First-principles data

compound	symmetry	system	theory	remark	result	lab value
In4NAs2Bi	R3m, #160	cell parameters taken from In4NAs2Sb	r²SCAN	-	mean distance to the nearest neighbour 2.479 Å; mean distance from the Bi site to its 4 nearest neighbours 2.827 Å	-
L12 Ti3Al	-	-	PBEsol+DMFT	-	largest lasting moment of a d shell in the paramagnet 0.225 μB; largest instantaneous moment of a d shell 1.678 μB; mass enhancement of the quasiparticles 1.265	-
SnPt3S8	P-3m1	-	rVV10	without LO-TO splitting	highest zone-center phonon 339 cm⁻¹	-
TaNb3AsBi3	Pmm2	-2.4% uniaxial strain along [010]	GGA-PBEsol	-	density of states within about 0.2 eV of the Fermi level 0.288 states/eV per atom; energy relative to the unstrained cell 3.792 meV/atom; uniaxial stress, positive in tension -2.320 GPa	-
Sn2Si2CGe3	Amm2, #38	at p = 8 GPa	r²SCAN	-	density of states within about 0.2 eV of the Fermi level 0.109 states/eV per atom	-
Ni2Si	Fm-3m	-	r²SCAN	-	formation energy -0.39 eV per atom	Ni2Si (Pnma): formation enthalpy -0.481 eV/atom
Al2B4N3P3	C222, #21	-	r²SCAN	-	volume 10.2 Å³ per atom	-
Zr3SeS2H3Cl3	Cm, #8	-	MACE-MPA-0+D3(BJ) (machine-learned potential)	-	formation energy -1.43 eV per atom	-